rock-salt TiC, uniaxially strained by +1.5% along [001] by HSE06 => lowest optical phonon at the zone centre (negative if imaginary) 489.7 cm⁻¹
HfRhPdZn [I-4m2] by HSE06 => lowest optical phonon at the zone centre (negative if imaginary) 128.5 cm⁻¹
CrMn2Ga [Fm-3m], (001) biaxial strain, ε = -1.2% by PET-OMat-S (machine-learned potential) => lowest optical phonon at the zone centre (negative if imaginary) 152.8 cm⁻¹
LaCuSeTe [R-3m] by PBEsol => lowest optical phonon at the zone centre (negative if imaginary) 38.31 cm⁻¹
Nb3Zn2 [I4/mmm] by HSE06 => lowest optical phonon at the zone centre (negative if imaginary) 85.49 cm⁻¹
MgHfZnGa [Pmmm] by HSE06 => lowest optical phonon at the zone centre (negative if imaginary) 121.1 cm⁻¹
MgIn2S4 [P-42m] by PET-MAD-S 1.6 (machine-learned potential) => lowest optical phonon at the zone centre (negative if imaginary) 66.22 cm⁻¹
W2Al3 [P4/m] by HSE06 => lowest optical phonon at the zone centre (negative if imaginary) 107.4 cm⁻¹
Rb2TeO3 [P321], +0.75% biaxial strain in the (0001) plane by HSE06 => lowest optical phonon at the zone centre (negative if imaginary) 52.96 cm⁻¹
InS [I4/mmm] by rev-vdW-DF2 => lowest optical phonon at the zone centre (negative if imaginary) -28.52 cm⁻¹
SrLa2S2F4 [I4/mmm] by PBEsol => lowest optical phonon at the zone centre (negative if imaginary) 72.32 cm⁻¹, mean electronic relative permittivity 4.592, long-wavelength refractive index (mean over directions) 2.143
Sc2HfCdC [P4/mmm] by PET-OMAD-S (machine-learned potential) => lowest optical phonon at the zone centre (negative if imaginary) 100.5 cm⁻¹